Computed values

## CoSi2 (Fm-3m), cleavage through a sheet of N on Si sites in the (111) plane, fluorite-type structure, 2.05 N per nm² or 1 per 4 primitive cells of the plane, neutral cell, cut between atomic planes 1.53 Å apart, with Si outermost on both sides
DFT-r2SCAN results
remark: r2SCAN probably overstates the clean faces' magnetism
decohesion stress at 0.25 Å opening without atomic relaxation: 27.8 GPa
decohesion stress at 0.45 Å opening without atomic relaxation: 31.4 GPa
decohesion stress at 0.65 Å opening without atomic relaxation: 28.0 GPa
decohesion stress at 0.9 Å opening without atomic relaxation: 21.1 GPa
decohesion stress at 1.4 Å opening without atomic relaxation: 8.47 GPa
decohesion stress at 2.2 Å opening without atomic relaxation: 2.29 GPa

## Ru (P6_3/mmc), (0001) cleavage through a layer of substitutional Cu on Ru sites, Cu areal density 7.9 nm⁻², i.e. 1 per 2 in-plane primitive cells, uncharged cell, interlayer spacing 2.13 Å at the cut
r2SCAN+rVV10 on r2SCAN geometries results
remark: the same calculation in r2SCAN missed its lab check; r2SCAN probably overstates the clean faces' magnetism
change in relaxed work of separation per Cu atom (bulk-to-surface segregation energy, negative if embrittling): -0.80 eV
relative shift of the relaxed separation work from the pure-crystal value: -15.5 %